DFT results

| Formula | Symmetry | Case | Functional | Remark | Result |
|---|---|---|---|---|---|
| In3Te4 | R-3m | -1% biaxial strain in the (0001) plane | rVV10 | without LO-TO splitting | highest optical phonon frequency at Γ 142 cm⁻¹ |
| barium disulfide (BaS₂) | I4/mcm, tetragonal | - | PET-OMAD-S (machine-learned potential) | - | formation energy -1.4 eV/atom |